Calculated properties

RPBE//rev-vdW-DF2 run on CH₂C adsorbate on Al/Cu-terminated θ-phase CuAl₂(101) (remark: the same calculation in rev-vdW-DF2 missed its lab check; the surface itself rearranges) finished: E_f (vs. CH₄(g), H₂(g)) = 3.38 eV
a mean-field microkinetic model on r²SCAN+rVV10//rev-vdW-DF2 (worse than guessing on published processes) run on thermal ALD cycle CoCl₂/purge/1,3-cyclohexadiene/purge for Co growth on Co(0001), doses: 10 Pa for 2 s then 100 Pa for 10 s, with 5 s purges, chd: 1,3-cyclohexadiene (remark: this model missed its lab check; growth may be false or begin too cold, as the functionals may put it too far downhill; saturation is unsure, as dense layers rebuild the surface; no growth of Co, with solid CoCl2 favoured) finished: net growth per cycle of cobalt at a deposition temperature of 100 °C = 0.00 atoms/nm², net growth per cycle of cobalt at a deposition temperature of 200 °C = 0.00 atoms/nm²
r²SCAN with HSE06 band edges run on hafnium silicate (space group I4₁/amd, tetragonal), As interstitial defect (Asᵢ), best-case growth conditions for incorporation, μ_As = 0 eV with the elemental standard state as zero (remark: a lower state may be missing; not checked against measurements) finished: formation energy in the -4 charge state with the Fermi level at the valence band maximum = 30.25 eV, formation energy ΔEf with the Fermi level at the center of the bandgap = 8.42 eV
PBEsol run on interstitial F at the coincidence interface of Si-terminated CoSi2(111) with N-terminated wurtzite AlN(000-1), one solute atom per 1.10 nm², matched at 9:13 surface cells, rotated by 13.9°, AlN strained by 0.7% and 0.7% (remark: not checked against measurements; an idealized interface, with no sites tried inside the AlN) finished: segregation energy from its most stable form, which pushes one Co off its site into an interstice, in bulk CoSi2 (negative if bound) (most stable site) = -1.54 eV
binary-encounter-Bethe (BEB) theory on G0W0 levels//ωB97X-D3(BJ) run on gaseous SH(NMe2), name: (dimethylamido)hydridosulfur (remark: not checked against measurements) finished: total ionization cross section at an incident electron energy of 10 eV = 0.174 Å², total ionization cross section at an incident electron energy of 12 eV = 0.815 Å², total ionization cross section at an incident electron energy of 15 eV = 2.07 Å², total ionization cross section at an incident electron energy of 20 eV = 4.82 Å², total ionization cross section at an incident electron energy of 30 eV = 8.86 Å², total ionization cross section at an incident electron energy of 50 eV = 12.0 Å²
RPBE on rescaled rev-vdW-DF2 geometries run on interstitial F in the Cu(100) subsurface, fluorine overlayer of 10.2 atoms/nm² (6 per cell), most loosely bound atom at its most stable interstitial site 2.15–4.3 Å deep, others left adsorbed (remark: the same calculation in rev-vdW-DF2 missed its lab check on pure metals; a host atom moved far off its site; metastable, as a structure with a displaced host atom lies lower) finished: energy relative to the F adatom = 2.35 eV
r2SCAN run on non-crystalline In-Ga oxide of metal composition In:Ga = 2:1, O atom (bonded to 1 In and 2 Ga; 3.88 Å from the defect) at interstitial H (charge -1; as a hydroxyl; nearest metals Ga at 2.3 Å, Ga at 2.4 Å, In at 2.6 Å, In at 2.8 Å and Ga at 3.0 Å) (remark: such values missed their lab check; a learned potential made the glass; it may ionize in a larger cell; metals trap two of the electrons, and in HSE06 such forms are almost never as stable as charge +1; includes a lasting rearrangement of the glass) finished: nuclear quadrupole coupling constant C_Q of ¹⁷O = 4.67 MHz, EFG asymmetry parameter η = 0.84
r2SCAN run on Janus monolayer of SnS-type Pb₂SeTe with the PbSe half above and the PbTe half below, zigzag polar variant, lattice held at that of the polar form (remark: not checked against measurements) finished: E_tot w.r.t. the polar form = 10.32 meV per 4-atom cell
r²SCAN on HSE06 geometries run on diamond cubic Si (space group Fd-3m), Au on Si's site next to Ge on Si's site, charge 0, spin 3/2, about C3v symmetry, nucleus: Si with 4 Si at 2.35 to 2.36 Å, 5.91 Å from the atom with the most spin, mean of 3 alike (remark: the ground state is unsure) finished: Voronoi spin population of the atom = 0.035 electrons
RPBE//rev-vdW-DF2 run on Si₂Cl₆* → SiCl₂SiCl₃* + Cl* on the Mo/Si-terminated (110) surface of tetragonal MoSi₂ (remark: not checked against measurements) finished: reaction energy with each species adsorbed separately = -1.05 eV
r²SCAN with half a core hole run on non-crystalline Ga-Zn oxide of metal composition Ga:Zn = 2:1, O atom (neighbours Ga at 1.89 Å (which has 4 O), Ga at 1.91 Å (4 O), Ga at 1.92 Å (4 O), Zn at 2.41 Å (4 O)), melt-quench model no. 7, without defects, 1 eV smearing, energy calibration from the experimental ZnO peak position (remark: not checked against measurements; a learned potential made the glass) finished: absolute height of the 1st of 3 peaks in the oxygen K-edge absorption spectrum = 1.72 Mb, cross section at the 2nd of 3 maxima in the O K-edge NEXAFS = 1.33 Mb, O K-edge XANES peak cross-section (peak 3 of 3) = 0.74 Mb
r2SCAN run on an extra Ag atom in amorphous La2Si2O7, charge +1, mean over cells (remark: not checked against measurements; a learned potential made the glass) finished: Em for migration 10 Å away from the lowest-energy site = 1.76 eV
optB86b-vdW on r²SCAN geometries run on NbAl3 (space group I4/mmm), Mg on Nb's site (remark: not checked against measurements) finished: dissolution energy of Mg with elemental bulk Mg and Nb as reference states = 2.56 eV
r2SCAN run on zirconium disilicide (space group Cmcm, orthorhombic), Cr-on-Si substitution (CrSi), lowest-energy inequivalent site, rich limits bounded by the elemental phases or spontaneous vacancy formation, competing compounds not considered (remark: not checked against measurements) finished: Cr impurity formation energy in the Zr-rich limit, referenced to bulk Cr = 0.37 eV, Cr impurity formation energy in the Si-rich limit, referenced to bulk Cr = 1.16 eV
PBEsol run on individual gold adatom on the surface of monolayer 1T-SnS₂, unreacted on the surface (remark: the same calculation in r2SCAN+rVV10 missed its lab check; rests on an intact structure that is metastable against reacting with the surface) finished: binding energy relative to the free atom (positive = bound) = 1.88 eV
r²SCAN ΔSCF on r²SCAN+rVV10 geometries run on clean (10-10) surface of β-Si₃N₄, Cl atom (bonded to B) of intact adsorbed BCl3, areal coverage of 0.76 per square nanometer (remark: not checked against measurements; at best metastable, as a reacted form is lower; a bond of the surface opens) finished: EB(Cl 2p3/2) − EB(Cl 2p3/2, Cl bonded to B in BCl₃ gas) = -0.51 eV, initial-state component of the Cl 2p3/2 binding energy shift with respect to Cl bound to B in gaseous BCl₃ = 0.67 eV, Cl 2p3/2 core-level shift minus its initial-state part, relative to Cl bonded to B in gas-phase BCl₃ = -1.18 eV
rev-vdW-DF2 run on pristine Au(111), ordered monolayer of the amine C18H39N (R-NH2 → RNH2*, R = octadecyl), 3.92 × 10¹⁴ molecules/cm², 2 per cell (remark: this kind of calculation missed its lab check; such tilts were far too large; without the herringbone reconstruction; not every molecule is bonded to the surface) finished: avg. tail tilt vs. surface normal = 47.5 degrees
r2SCAN run on glassy In₂O₃, In atom (bonded to 6 O; 2.82 Å from the defect) at interstitial H (charge +1; as a hydroxyl; nearest metals In at 2.6 Å, In at 2.7 Å, In at 2.8 Å, In at 2.9 Å and In at 2.9 Å) (remark: such values missed their lab check, which had only other elements; a learned potential made the glass) finished: C_Q(¹¹⁵In) = 186 MHz, EFG asymmetry parameter η = 0.77
RPBE run on adsorbed Au monomer at a type-B step (triangular microfacet) on Al(111) (remark: the same calculation in r2SCAN+rVV10 missed its lab check on barriers) finished: diffusion barrier for hops on the terrace above the step = 0.103 eV, diffusion barrier for hopping along the lower step edge = 0.499 eV, energy barrier for an adatom at the upper step edge to hop down to the lower terrace = 0.151 eV, ΔEES for the hopping mechanism, ETS(descent) − ETS(terrace) = -0.009 eV, step-descent barrier by exchange, from the upper step edge = 0.111 eV, ESB for descent by exchange (descent transition state relative to terrace transition state) = -0.049 eV
HISS run on baddeleyite-type hafnium oxide, H–vacancy complex (Hᵢ–V_O), oxygen site having 3 hafnium neighbours, mean distance 2.08 Å, excess of spin-up over spin-down worth 0 μB at charge +3 and 1 μB at charge +2 (remark: one charge is never the lowest (negative U); the pair isn't bound at some charges; the host also self-traps holes; such barriers missed their lab check, and real ones can be far lower) finished: Eb,p (classical, CC diagram, q = +2 before capture) = 1.70 eV, Marcus barrier for valence-band hole capture by the +2 charge state = 1.43 eV
optB86b-vdW on r²SCAN geometries run on trimolybdenum silicide (space group Pm-3n, cubic), K in solid solution, chemical potentials bounded by the elemental phases or spontaneous vacancy formation, competing compounds not considered (remark: the same calculation in r2SCAN missed its lab check) finished: equilibrium activation energy for diffusion by the Mo vacancy mechanism, relative to its most stable site (Mo-rich limit) = 4.09 eV, equilibrium activation energy for diffusion by the Mo vacancy mechanism, relative to its most stable site (Si-rich limit) = 3.68 eV
HSE06 on r²SCAN geometries run on interstitial Rh in amorphous HfAl₂O₅, charge state -1, EF at midgap, averaged over the lowest-energy site of each cell (remark: not checked against measurements; a learned potential made the glass; the glass settled further in some cells) finished: solution energy relative to a free Rh atom = -0.90 eV
PBEsol run on vacancy-compensated Li-doped wurtzite Zn₀.₆₇Mg₀.₃₃O (Li on 8.33% of cation sites, vacancies on 4.17% of O sites), no applied stress, one quasirandom Zn₂₈Mg₁₆Li₄O₄₆ supercell, lowest-energy route found for polarity inversion of 48 f.u., path unconstrained (remark: not checked against measurements) finished: ferroelectric switching energy barrier = 43.3 meV per formula unit
HSE06 on r²SCAN geometries run on non-crystalline In-Zn oxide of metal composition In:Zn = 5:1, O atom (bonded to 2 In and 1 Zn; 3.15 Å from the defect) at an O vacancy holding one H (charge +1; as H on metal; the missing O was bonded to 4 In; nearest metals In at 2.0 Å, In at 2.4 Å, In at 2.4 Å, In at 2.9 Å and In at 3.4 Å) (remark: such values missed their lab check; a learned potential made the glass) finished: nuclear quadrupole coupling constant C_Q of ¹⁷O = 5.45 MHz
rev-vdW-DF2 run on reaction HfCp2Cl2* → HfCp2Cl* + Cl* on Si-terminated HfSi(210) (axes b < c < a) finished: transition-state Hf–Cl bond length for the bond being broken = 3.26 Å, transition-state imaginary-mode wavenumber with immobile slab atoms, sign dropped = 47 1/cm, net charge on the adsorbate at the saddle point (Bader partitioning) = -0.31 e, zero-point vibrational energy correction to the forward reaction barrier = -0.01 eV
RPBE at r²SCAN's lattice run on wurtzite gallium nitride (space group P6₃mc, hexagonal), vacancy–B complex (VN–BGa), charge +1, C3v symmetry, local vibrational mode: the 3rd highest of 5, mostly of atoms other than the defect's B, 2-fold degenerate, in a phonon gap (remark: its lab check passed, but had no case like this) finished: harmonic frequency ω = 471 1/cm
HSE06 run on wurtzite AlN (space group P63mc), B on Al's site next to C on N's site, charge 0, spin 1/2, about C1 symmetry, nucleus: Al with 3 N at 1.87 to 1.91 Å and 1 C at 2.02 Å, 2.02 Å from the atom with the most spin (remark: the isotropic part lacks core polarization) finished: isotropic component of the aluminum-27 hyperfine interaction = 1.47 MHz, ²⁷Al anisotropic hyperfine constant b (A∥ = a + 2b) = 6.43 MHz
TASK run on near-interfacial P_Si defect with H incorporated in SiO₂-on-Si(001), z = 2.7 Å into Si, with z = 0 at interface 1 (remark: one site in one model; shallow levels aren't counted; includes a wider rearrangement of the stack) finished: thermodynamically stable charge state across the entire band gap of Si = 0.00 e
HISS run on interstitial H near the Al₂O₃/InP(001) interface, the InP being In-terminated, 0.3 Å into the InP from interface 2, the lower cation-terminated (001) face of InP against Al2O3, bonded to 1 O at charge +1, bonded to 1 O at charge -1 (remark: one site in one model; includes a wider rearrangement of the stack; the H stays a proton, with its electrons on the stack's own atoms; not converged with the cell's size; the same calculation in HSE06 missed its lab check) finished: U_eff = E(q+1) + E(q−1) − 2E(q) at q = 0 = 0.02 eV
HSE06-D3(BJ)//r²SCAN+rVV10 run on amorphous SiO₂ with an areal OH density of 4.1 groups/nm², reaction O-Si(OMe)3* + H2O → O-Si(OH)(OMe)2* + MeOH (co-reactant's ligand exchange; following O-H* + Si(OMe)4 → O-Si(OMe)3* + MeOH; the grafted Si is bonded to one O of the surface), surface cell area 1.45 nm² (remark: not checked against measurements; one patch of a glass that a learned potential made) finished: adsorption energy of the reactant before it reacts (negative values mean binding) = -0.46 eV, E(separated products) − E(separated reactants) = 0.22 eV, reaction energy ΔE, separated reactants → separated products, at the most favorable site found = 0.01 eV, E(adsorbed products) − E(separated reactants), before desorption = -0.10 eV, desorption energy of the gaseous product = 0.31 eV
PBEsol on rescaled r²SCAN geometries run on OsSi (space group Pm-3m), free-standing 0.73 nm thick (100) film, 5 atomic layers, both faces Si-terminated (remark: a lower magnetic state may have been missed; functionals differ widely on its moments) finished: N(EF) = 0.748 states/(eV atom)
harmonic transition-state theory on r²SCAN+rVV10//rev-vdW-DF2 run on reaction H2* → 2 H* on Ru/Si-terminated CsCl-type RuSi(110) precovered with 14.4 Si per nm², 0.97 nm² surface supercell (remark: the same calculation in rev-vdW-DF2 missed its lab check on clean surfaces' barriers) finished: log10 k_fwd (s⁻¹) at 200 °C = 1.7, log10 k_fwd (s⁻¹) at 300 °C = 3.1, log10 k_fwd (s⁻¹) at 400 °C = 4.1, log10 of the reaction probability per incident gas molecule at 300 °C = -8.6